Computed values

- InMe3 adsorbed on bare W(110), coverage 0.88 per nm², reacted: split into InCH3 (on W) and 2 × CH3 (on W), 2 In-C bonds opened: vdW-DF2 shortest In-W bond length between adsorbate and surface 2.79 Å